Computed values

Formula, Space group, Theory, Result
AlCuPd₂Mg₂Y₃, "Amm2, #38", r2SCAN meta-GGA, plasma frequency 3.63 eV; rms Fermi velocity 4.07 ×10⁵ m/s; resistivity times mean free path 16.5 ×10⁻¹⁶ Ω m²; lowest plasma frequency 2.42 eV; highest plasma frequency 5.13 eV; resistivity times mean free path along best axis 8.99 ×10⁻¹⁶ Ω m²
C₆H₁₆I₄N₂Pb, "P2₁/c, #14", r2SCAN + SOC, r2SCAN gap with the coupling 1.74 eV
inverse Heusler CoFe₂Ti, -, r2SCAN meta-GGA, elastic constant (C11) 247 GPa; elastic constant (C12) 120 GPa; elastic constant (C44) 110 GPa
AgAcOS, "P4/nmm, #129", r2SCAN meta-GGA, mean Bader basin volume (Ag) 18.9 Å³; mean Bader basin volume (Ac) 22.6 Å³; mean Bader basin volume (O) 13.9 Å³; mean Bader basin volume (S) 25.0 Å³
Cs₂GeVF₆, "Fm-3m, #225", r2SCAN+U shifted to the HSE06 gap, refractive index at long wavelengths 1.69; electronic permittivity 2.85; refractive index at 589 nm 1.72; Abbe number 33; onset of direct absorption at 1 per μm 3.49 eV; theoretical onset above band gap 0.09 eV
In₈IrSr₂, "P4/mmm, #123", r2SCAN meta-GGA, width of hyperbolic range 0.00 eV; mean interband ε2 from 800 to 2500 nm 56
Ti2Ni3Sn2, R3m, r2SCAN meta-GGA, nearest neighbours (Ni–Sn) 2.55 Å; nearest neighbours (Ti–Ni) 2.55 Å
C₂₀H₂₂AuF₆N₂O₆Sb, "P-1, #2", r2SCAN+rVV10, mean Bader basin volume (F) 16.3 Å³